First-principles data

Calculations on an Al substitutional on Fe in ZnAuFe (P4/nmm) (sublattice concentration 1/8) with SevenNet-l3i5 (machine-learned potential) yield a substitution energy of -0.6 eV. Calculations on the (100) face of TaHfScO₆ (P4₂nm) (9.6 Å thick layer) with HSE06 yield a calculated smallest direct gap of 5.336 eV. With PBEsol, we obtain for the (10-10) face of α-gallium fluoride (4.3 Å thick layer) (remark: doubtful: the cells may differ in a second way, such as a distortion that only some of them made, so their differences needn't come from the stated change) an electron affinity of 5.2 eV. Calculations on Te substituting for I in a sheet of Ca2MnI6 (1 in 24) with r2SCAN yield an electron affinity of 5.4 eV. With SCAN+rVV10, we obtain for HgMg₂S₃ (Fdd2) (remark: doubtful: it includes the strain energy of another functional's geometry) a formation energy of -1.2 eV/atom. With HSEsol, we obtain for the (010) face of RuHfSi (Pnma) (4.0 Å thick layer) a calculated band gap of 0.0 eV. Calculations on a S substitutional on O (3-fold site) in Rb₂H₂SeO₂Cl₄ (Cmc2₁) (sublattice concentration 1/8) with r2SCAN yield a substitution energy of 2.0 eV. With r2SCAN, we obtain for an Al substitutional on vanadium in VMgO₃ (Cmcm) (sublattice concentration 1/8) a net spin moment of the cell of 6 μB and a largest spin moment on one atom of 0.760 μB. With optB88-vdW, we obtain for neutral interstitial W in ordered WS₀.₂₅Te₁.₇₅ (Pm) (24-atom supercell, elemental reference states) (remark: doubtful: it includes the strain energy of another functional's geometry) a formation energy of 4.1 eV. With TPSS, we obtain for BiCaBa₂O₆ (R-3) a density of states within about 0.4 eV of the Fermi level of 0.821 states/eV per atom. With LDA, we obtain for the (100) surface of SrTiIr (P4/nmm) (10.7 Å film) (remark: doubtful: it includes the strain energy of another functional's geometry) a surface energy of 1.5 J/m2. Calculations on the (10-10) face of InPt₂Gd (P6₃/mmc) (3.9 Å thick layer) with HSE06 (remark: doubtful) yield a work function of 3.6 eV. Calculations on PtNi₅Fe₄V₂ (I4mm) with r2SCAN (remark: doubtful: it includes the strain energy of another functional's geometry) yield a formation energy of -0.2 eV/atom. Calculations on Sn₂Ti (Fddd) with PBEsol yield a formation energy of -0.3 eV/atom. With SevenNet-0+D3(BJ) (machine-learned potential), we obtain for an ultrathin sheet of ReWTaS₆ (Cm) (3-layer stack) a cleavage energy of 0.6 J/m2. With HSE06, we obtain for neutral Se on the Te site in ordered ZnSe₀.₇₅Te₀.₂₅ (I-42m) (32-atom simulation cell) a calculated widest gap near the Fermi level of 2.193 eV and a calculated gap between filled and empty levels of 2.193 eV. With PBEsol, we obtain for a neutral Pu-on-In antisite in Pu2Ni2In (P4/mbm) (30-atom cell) (remark: not the ground state) a density of states within about 0.4 eV of the Fermi level of 2.811 states/eV per atom, a spin polarisation near the Fermi level of 78.47 %, a net spin moment of the cell of 67.93 μB and a largest spin moment on one atom of 4.945 μB. With HSE06, we obtain for Ni2Cu13 (P-1) a calculated band gap of 0.0 eV. Calculations on a H substitutional on O (1-fold site) in macedonite (PTO) (sublattice concentration 1/18) with PBEsol yield a substitution energy of 4.3 eV. Calculations on InSbTe₃ (Pnma) with HSE06+D3(BJ) yield a mean electron effective mass of 0.31 m_e. Calculations on a neutral P vacancy in NiCs₂P₂S₆ (P2₁/c) (44-atom simulation cell) with r2SCAN yield a calculated gap between filled and empty levels of 0.301 eV. With r2SCAN, we obtain for a P substitutional on O (site 6 of 8) in NbTaAl₂O₈ (Cm) (12.5% P-doped) a lattice constant a of 12.15 Å, a lattice constant b of 3.748 Å, a lattice constant c of 7.137 Å, a mean distance from the doped site to its 2 nearest neighbours of 2.304 Å and a change in volume per atom of 10.01 %. With LDA, we obtain for RhLiK₂F₆ (Fm-3m) a mean electron effective mass of 2.86 m_e. Calculations on an Ag substitutional on Al (next to 8 Al and 4 Ti) in r-Al₂Ti (sublattice concentration 1/16) with HSE06 yield a substitution energy of 0.6 eV.